- am-SiO2 with a surface OH concentration of 4.1 per nm², C atom (in C12H33HfN4; bonded to 3 H and N; C-N 1.48 Å) of reacted Hf(NEtMe)4 (turned into C12H33HfN4 (with H from the slab, on O)), adsorbed at an areal density of 0.69/nm²: HSE06 ΔSCF on r2SCAN+rVV10 geometries (remark: not checked against measurements; one small patch, and a learned potential made the glass; the surface is metastable, as it has a lower form; other products may be lower) EB(C 1s) − EB(C 1s of C bonded to 3 H and one N in gaseous TEMAH) -0.07 eV
- hydroxylated monoclinic HfO2 (-111) facet with 2.3 terminal OH and 2.3 μ-OH groups per nm², C atom (bonded to N and 2 C; C-N 1.36 Å, C-C 1.40 to 1.41 Å) of intact adsorbed benzotriazole, adsorbed at an areal density of 0.76/nm²: PBEsol ΔSCF on r2SCAN+rVV10 geometries (remark: its lab check passed, but had no case like this) carbon 1s ionisation energy referred to the adsorbate-free surface's vacuum level after calibration against a single measured line 291.02 eV
- surface reaction SiBr2I2(a) → SiBrI2(a) + Br(a) on the Si termination of TiSi(210) (unit cell axes b < c < a): RPBE//rev-vdW-DF2 (remark: not checked against measurements; an adsorbate has partly split) ΔEr (each adsorbed species calculated separately) -0.97 eV
- an O vacancy with added 2 H near the interface of amorphous HfO2 on amorphous In2O3, 1.3 Å into the amorphous In2O3 from interface 1: HISS (remark: one site in one model; shallow levels aren't counted; the passivant doesn't stay bonded at the defect; a nearby site is lower; a lower state of another sort isn't counted) stable charge state across the a-In2O3 band gap 4 e
- rhombohedral Ni2AuSn4 in R-3m, r2SCAN-relaxed structure: r2SCAN + Boltzmann transport with a constant mean free path (remark: this method missed its lab check; the mean Hall coefficient's sign depends on the scattering that is assumed; the bands' parts of the mean Hall coefficient nearly cancel, so unequal scattering could change even its sign; so anisotropic that a polycrystal's value can lie far from the mean) ordinary RH at 295 K (H ∥ a, low-field limit, negative if electron-like) -0.536 ×10⁻¹⁰ m³/C, normal Hall coefficient at 295 K in a weak magnetic field parallel to c (negative for n-type conduction) 0.687 ×10⁻¹⁰ m³/C, directional mean of the ordinary Hall coefficient for ωcτ ≪ 1 at 295 K (RH < 0 for electrons) -0.128 ×10⁻¹⁰ m³/C
- alpha-Al2O3 in R-3c, Fe in an interstitial position (Fe_i), charge -1, spin 1/2, about C1 symmetry, nucleus: Al with 4 O at 1.79 to 2.04 Å and 1 Fe at 2.16 Å, 2.16 Å from the atom with the most spin: r2SCAN on HSE06 geometries (remark: this charge is never the stable one) ²⁷Al CQ -15.0 MHz, Voronoi spin population of the atom -0.066 electrons
- reaction Ru(EtCp)* + H* → Ru* + EtCpH* on Ru(10-15), EtCpH: 1-ethylcyclopentadiene: harmonic transition-state theory on r2SCAN+rVV10//rev-vdW-DF2 (remark: the same calculation in rev-vdW-DF2 missed its lab check on barriers; the saddle is only one stage's, and another may be higher; DFT didn't follow the whole path) log₁₀(k1/s⁻¹), forward step, per site with θ = 1 for each adsorbed reactant, T = 200 °C -7.4, log₁₀(k1/s⁻¹), forward step, per site with θ = 1 for each adsorbed reactant, T = 300 °C -3.7, log₁₀(k1/s⁻¹), forward step, per site with θ = 1 for each adsorbed reactant, T = 400 °C -1.1, log10 of the site-normalized backward rate constant in s⁻¹ at unit coverages, 300 °C 5.2
- F_O in a-InGaZnO4, parent site O, CN = 3: Ga 1.82 Å, In 2.10 Å, In 2.11 Å, Fermi level: CBM, references: ½F2, ½O2: DD-PBE0 (remark: a learned potential made the glass; not checked against measurements; one site in one model) energy of formation for charge state +1 -0.78 eV
- HfF4(100), reaction Hf* + F* + H2(g) → HfH* + HF(g) at a top Hf atom (originally bonded to 6 F), 1.52 nm² slab cell: rev-vdW-DF2//r2SCAN+rVV10 (remark: not checked against measurements) reaction energy for uptake of the ligand 2.19 eV
- gas-phase reaction RuCp2 + SiCl(OSiH3)3 → RuCpCl + Si(OSiH3)3(cyclo[CHCHCHCHCH]), second reactant: a molecular model of a chloride; surface modeled: silica: PBE0-D3(BJ)//ωB97X-D3(BJ) (remark: not checked against measurements) enthalpy of reaction at 298 K 258.2 kJ/mol
- Ta(110) with a terrace Cl coverage of 3.3 nm⁻², etch step *TaCl4 + *Cl → TaCl5(g) (the Ta is an adatom, and takes Cl from the terrace), 1.23 nm² slab cell: rev-vdW-DF2//r2SCAN+rVV10 (remark: not checked against measurements; its electronic state is in doubt) ΔE_reaction (product adsorbed, most stable form found) 1.00 eV, E_des of the product from its lowest-energy adsorbed state found 4.16 eV
- gaseous Zn(NHtBu)2, name: bis(tert-butylamido)zinc: ωB97M-V without VV10//ωB97X-D3(BJ) dipole moment μ 0.35 D